According to DFT (r2SCAN), LaCuZn (P-62m) has a dNN(Cu–Zn) of 2.62 angstrom and a dNN(La–Cu) of 3.00 angstrom.

At the DFT (r2SCAN) level, La2Ir4GaSb3 (P-4m2) shows a plasma energy ħω_p of 3.36 eV, a r.m.s. Fermi speed of 4.14 ×10⁵ m/s, a resistivity–mean free path product (ρλ) of 19.4 ×10⁻¹⁶ Ω m², a ħω_p,min of 2.19 eV, a largest intraband plasma frequency of 3.81 eV and a figure of merit ρλ along the optimal transport axis of 15.2 ×10⁻¹⁶ Ω m².

According to DFT (r2SCAN), Ca2Au3Ga (Pmm2) has a density of states at the Fermi level of 0.52 per eV per atom.

At the DFT (r2SCAN) level, CsTlTiO3 (Cmcm) shows a number of 3d electrons per titanium atom in filled states of 2.0, a centre of gravity of the occupied Ti 3d states with respect to the top of the valence band of -2.76 eV, a number of 2p electrons per oxygen atom in filled states of 4.9 and a centre of gravity of the occupied O 2p states with respect to the top of the valence band of -2.21 eV.